Computed values

formula, method, interatomic distance R(Ta-S) of the newly created bond in the first product [Å], Mayer bond order between the newly bonded Ta and S atoms in the first product, "q_Ta (Hirshfeld, product 1) [e]", H–Br internuclear separation for the new bond in the second-listed product [Å], BO_Mayer(H–Br) of the new bond in product 2
protonolysis reaction TaBr₅(g) + CH₃SH(g) → Ta(CH₃S)Br₄(g) + HBr(g), ωB97X-D3(BJ), 2.33, 1.34, 0.46, 1.42, 0.99